Calculated properties

We ran transition-state theory on HSE06-D3(BJ)//r2SCAN+rVV10 on the reaction Ge2H6 → GeH3* + GeH3* on Ge(100)-p(2×2) (bare surface, buckled dimers) (1.28 nm² periodic slab, gas held at 10 Pa) (remark: r2SCAN+rVV10 missed its lab check on sticking probabilities; a lower path may exist; other bonds change too; the product can fall back, so it assumes a further step that takes 1 s; with estimated vibrations) and found that its log10 of the net rate per site in s⁻¹ at 150 °C, for this reaction in the absence of competing ones is -3.3, its log10 of the net rate per site in s⁻¹ at 250 °C, for this reaction in the absence of competing ones is -4.8, its log10 of the net rate per site in s⁻¹ at 350 °C, for this reaction in the absence of competing ones is -5.8 and its log10 of the net rate per site in s⁻¹ at 450 °C, for this reaction in the absence of competing ones is -6.5. We ran transition-state theory on optB88-vdW//r2SCAN+rVV10 on the reaction HfCpCl3 → Hf(C5H5)Cl2* + Cl* (HfCpCl3 = trichloro(cyclopentadienyl)hafnium) at a full inhibitor layer of acetic acid (bound by AcOH → C2H3O2* + ½ H2; 7.4 per nm²) on clean W(110) (1.48 nm² periodic slab, gas held at 10 Pa) (remark: not checked against measurements; the inhibitors move aside, over an unknown barrier; the product can fall back, so it assumes a further step that takes 1 s; with estimated vibrations) and found that its log10 of the net rate per site in s⁻¹ at 150 °C, for this reaction in the absence of competing ones is -28.3, its log10 of the net rate per site in s⁻¹ at 250 °C, for this reaction in the absence of competing ones is -25.7 and its log10 of the net rate per site in s⁻¹ at 350 °C, for this reaction in the absence of competing ones is -24.0. When the reaction [C4H10O2Si]H* + Ru(EtCp)2 → [C4H10O2Si]Ru(EtCp)* + EtCpH (Ru(EtCp)2 = bis(ethylcyclopentadienyl)ruthenium) at a full inhibitor layer of butyltrihydroxysilane (bound by Si(nBu)(OH)3 + H* → SiC4H11O2* + H2O; 2.8 per nm²), less one molecule per cell, on amorphous SiO2 with 4.1 OH per nm² (1.45 nm² cell, gas at 10 Pa) is calculated with transition-state theory on optB88-vdW//r2SCAN+rVV10 (remark: not checked against measurements; an unconfirmed saddle; one patch of a glass that a learned potential made; the product can fall back, so it assumes a further step that takes 1 s; the separated products may be too high; the slab has a lower form; with estimated vibrations), the log10 of the net rate per site in s⁻¹ at 150 °C, for this reaction in the absence of competing ones is -14.7, the log10 of the net rate per site in s⁻¹ at 250 °C, for this reaction in the absence of competing ones is -12.6 and the log10 of the net rate per site in s⁻¹ at 350 °C, for this reaction in the absence of competing ones is -10.4. We ran transition-state theory on optB88-vdW//r2SCAN+rVV10 on the reaction [C2H3O2]* + Ru(C6H6)(chd) → [C2H3O2]Ru(C6H6)* + chd (Ru(C6H6)(chd) = (benzene)(1,3-cyclohexadiene)ruthenium) at a full inhibitor layer of acetic acid (bound by AcOH → C2H3O2* + ½ H2; 7.6 per nm²), less one molecule per cell, on bare Ru(0001) (1.57 nm² cell, gas at 10 Pa) (remark: not checked against measurements; from a constrained structure, not a true saddle; with estimated vibrations) and found that its log10 of the net rate per site in s⁻¹ at 150 °C, for this reaction in the absence of competing ones is -26.7, its log10 of the net rate per site in s⁻¹ at 250 °C, for this reaction in the absence of competing ones is -21.3 and its log10 of the net rate per site in s⁻¹ at 350 °C, for this reaction in the absence of competing ones is -17.6. When the reaction [C2H3O2]* + Ru(EtCp)2 → EtCp* + [C2H3O2]Ru(EtCp)* (Ru(EtCp)2 = bis(ethylcyclopentadienyl)ruthenium) at a full inhibitor layer of acetic acid (bound by AcOH → C2H3O2* + ½ H2; 6.7 per nm²) on clean Cu(111) (1.48 nm² periodic slab, gas held at 10 Pa) is calculated with transition-state theory on r2SCAN+rVV10 (remark: not checked against measurements; a surface atom is drawn up, over an unknown barrier; from a constrained structure, not a true saddle; the final products' energy is unknown; with estimated vibrations), the log10 of the net rate per site in s⁻¹ at 150 °C, for this reaction in the absence of competing ones is -48.9, the log10 of the net rate per site in s⁻¹ at 250 °C, for this reaction in the absence of competing ones is -39.7 and the log10 of the net rate per site in s⁻¹ at 350 °C, for this reaction in the absence of competing ones is -33.4. When the reaction C4H4N* + H* → pyrrole at a full inhibitor layer of pyrrole (bound by pyrrole + OH* → C4H4N* + H2O; 3.3 per nm²) on a-HfO2 (6.7 OH/nm²) (1.19 nm² supercell) is calculated with transition-state theory on optB88-vdW//r2SCAN+rVV10 (remark: r2SCAN+rVV10 missed its lab check on layers' densities and losses; one patch of a glass that a learned potential made; the loss may only thin the layer), the log10 of the net rate per site in s⁻¹ at 150 °C, for this reaction in the absence of competing ones is 5.8, the log10 of the net rate per site in s⁻¹ at 250 °C, for this reaction in the absence of competing ones is 7.8, the log10 of the net rate per site in s⁻¹ at 350 °C, for this reaction in the absence of competing ones is 9.1 and the log10 of the net rate per site in s⁻¹ at 450 °C, for this reaction in the absence of competing ones is 9.8. We ran transition-state theory on HSE06-D3(BJ)//r2SCAN+rVV10 on the reaction [C6H6N]* + MoCl5 → Cl* + [C6H6N]MoCl4 at a full inhibitor layer of aniline (bound by aniline + OH* → C6H6N* + H2O; 2.7 per nm²), less one molecule per cell, on a-TiO2 (4.1 OH/nm²) (1.46 nm² periodic slab, gas held at 10 Pa) (remark: not checked against measurements; from a constrained structure, not a true saddle; in the adsorbed product the ligand only bridges to the surface; one patch of a glass that a learned potential made; the products lie above the transition state; the separated products may be too high; with estimated vibrations) and found that its log10 of the net rate per site in s⁻¹ at 250 °C, for this reaction in the absence of competing ones is 4.1, its log10 of the net rate per site in s⁻¹ at 400 °C, for this reaction in the absence of competing ones is 4.1 and its log10 of the net rate per site in s⁻¹ at 550 °C, for this reaction in the absence of competing ones is 4.0. When the reaction [C4H9S]* + MoCl5 → Cl* + [C4H9S]MoCl4 at a full inhibitor layer of butanethiol (bound by BuSH + OH* → C4H9S* + H2O; 4.1 per nm²) on amorphous WO3 with 4.1 OH/nm² (model of the native oxide on W) (1.46 nm² periodic slab, gas held at 10 Pa) is calculated with transition-state theory on optB88-vdW//r2SCAN+rVV10 (remark: not checked against measurements; a lower path may exist; a structure isn't fully relaxed; an unconfirmed saddle; one patch of a glass that a learned potential made; other bonds change too; with estimated vibrations), the log10 of the net rate per site in s⁻¹ at 250 °C, for this reaction in the absence of competing ones is -3.0, the log10 of the net rate per site in s⁻¹ at 400 °C, for this reaction in the absence of competing ones is -2.3 and the log10 of the net rate per site in s⁻¹ at 550 °C, for this reaction in the absence of competing ones is -1.9.